With LDA, we obtain for MgCdSTe [P3m1, #156] a mean atomic volume of 27.5 Å³ per atom.
With r2SCAN, we obtain for HgZnSe2 [P-4m2, #115] (under 3 GPa pressure) a mean atomic volume of 24.8 Å³ per atom.
Calculations on GaAlPBi [Pmm2] with PET-OMAD-S (machine-learned potential) yield a mean atomic volume of 25.4 Å³ per atom.
With r2SCAN, we obtain for Cd2Sn2P3Sb [C2, #5] ((010)-plane biaxial strain: +4.5%) a mean atomic volume of 28.6 Å³ per atom.
Calculations on Tl3BiSe3 [R3m] with PBEsol yield a mean atomic volume of 29.5 Å³ per atom.
Calculations on Mo5Pt [Cmmm, #65] with PET-MAD-S 1.6 (machine-learned potential) yield a mean atomic volume of 15.6 Å³ per atom.
With MACE-MPA-0 (machine-learned potential), we obtain for CoCu2Pd2 [P3m1] (at 16 GPa) a mean atomic volume of 13.2 Å³ per atom.
With r2SCAN, we obtain for GaAl2N3 [P3m1, #156] a mean atomic volume of 10.7 Å³ per atom.
With HSE06, we obtain for Sr2MnSnO6 [I4/m, #87] a mean atomic volume of 12.0 Å³ per atom.
Calculations on AgAuSn8 [C222, #21] ((100)-plane biaxial strain: -1%) with r2SCAN+SOC yield a mean atomic volume of 25.3 Å³ per atom.
With r2SCAN+SOC, we obtain for Au3Ag4 [Immm, #71] a mean atomic volume of 17.3 Å³ per atom.
Calculations on Sn2HfS3Se3 [P3m1, #156] with r2SCAN+D3(BJ)-ATM yield a mean atomic volume of 24.6 Å³ per atom.